First-principles data

compound	symmetry	system	method	remark	result
Mn4FeGa	C2/m	(001) surface	RPBE	relaxed again to a c axis 8% shorter than its try's	adsorption energy of OH by RPBE -1.00 eV; adsorption energy of OOH by RPBE 3.15 eV; adsorption energy of OH less that of OOH by RPBE -4.148 eV
Ag5Sn2	C2/c, No. 15	-	RPBE	+0.40 eV on another face	adsorption energy of OH by RPBE 0.61 eV
Ti5Si4	Pnma	(021) surface, slab: large	RPBE	-	adsorption energy of OH by RPBE -2.35 eV